Calculated properties

O vacancy with added 2 H near the interface of SiO2 on Si0.75Ge0.25(110) strained to Si, in the amorphous SiO2, 0.3 Å away from interface 1; DFT-HSE06 (remark: one site in one model; a metastable level; the passivant doesn't stay bonded at the defect; this method missed its lab check); (+2/+1) charge transition level above the VBM of Si0.75Ge0.25 0.46 eV